Task: estimate the rev-vdW-DF2 result for SiTe in Imma.
Answer: calculated VBM–CBM gap 0.00 eV
As measured, SiTe (amorphous) has an optical gap of 1.24 eV (mobility edge to mobility edge transition, pump-probe reflectivity).

Task: estimate the HSE06 result for Pd$_{3}$Au$_{2}$Ga$_{2}$ in C2/m (-3% [001] uniaxial strain, lateral dimensions fixed).
Answer: calculated VBM–CBM gap 0.00 eV